Computed values

## TiTaAl<sub>4</sub>(010) slab in Amm2, t<sub>film</sub> = 7.7 Å
PET-MAD-S 1.6 (machine-learned potential) results
surface energy: 1.96 J/m²

## MoW<sub>2</sub>O<sub>9</sub> in Cmmm
r²SCAN results
shear modulus (Hill average): 119.0 GPa
Young's modulus (Hill average): 294.9 GPa
highest zone-centre vibration of the computed cell: 978.8 cm⁻¹

## WMo<sub>3</sub>Se<sub>2</sub>Te<sub>6</sub> in Pm, freestanding sheet, number of layers: 2
GGA-PBEsol results
density of states within about 0.2 eV of the Fermi level: 0.294 states/eV per atom

## La<sub>2</sub>YLuO<sub>6</sub> in Cm
GGA-PBE results
remark: doubtful: the cell and its end members may not have kept one structure
energy of mixing from La3LuO6 and Y3LuO6 in the Cm structure: 12.68 meV/atom